DFT results

- AgZn2GaSe4 in I-42m, Zn vacancy: r2SCAN with HSE06 band edges no. of unpaired electrons for defect charge +2 0.00, no. of unpaired electrons for defect charge 0 0.00, no. of unpaired electrons for defect charge -1 1, no. of unpaired electrons for defect charge -2 0.00
- MgGa2O4 in P4122, N on O's site, site 8d at 0.26 0.49 0.99: r2SCAN with HSE06 band edges no. of unpaired electrons for defect charge +1 2, no. of unpaired electrons for defect charge 0 1, no. of unpaired electrons for defect charge -1 0.00
- Ca2VO4Cl in Pbcm, V vacancy: r2SCAN with HSE06 band edges (remark: further charges may be stable) no. of unpaired electrons for defect charge +2 1, no. of unpaired electrons for defect charge +1 0.00, no. of unpaired electrons for defect charge 0 1, no. of unpaired electrons for defect charge -1 0.00, no. of unpaired electrons for defect charge -2 1, no. of unpaired electrons for defect charge -3 0.00
- triclinic ordered Ge0.1875Si0.8125 in P1, In-on-Ge substitution, at (0.5, 0.82, 0.06), Wyckoff 1a: r2SCAN with HSE06 band edges no. of unpaired electrons for defect charge 0 1, no. of unpaired electrons for defect charge -1 0.00
- LiCuO in I4/mmm, interstitial Li: r2SCAN with HSE06 band edges no. of unpaired electrons for defect charge +1 0.00, no. of unpaired electrons for defect charge 0 1
- WO3 in P21/c, interstitial O: r2SCAN with HSE06 band edges no. of unpaired electrons for defect charge +2 0.00, no. of unpaired electrons for defect charge +1 1, no. of unpaired electrons for defect charge 0 0.00, no. of unpaired electrons for defect charge -2 0.00
- orthorhombic yttrium orthocobaltite, Y vacancy: r2SCAN with HSE06 band edges (remark: further charges may be stable) no. of unpaired electrons for defect charge +1 2, no. of unpaired electrons for defect charge 0 1, no. of unpaired electrons for defect charge -1 2, no. of unpaired electrons for defect charge -2 1, no. of unpaired electrons for defect charge -3 0.00
- scheelite calcium wolframate, O vacancy: r2SCAN with HSE06 band edges (remark: further charges may be stable) no. of unpaired electrons for defect charge +2 0.00, no. of unpaired electrons for defect charge +1 1, no. of unpaired electrons for defect charge 0 0.00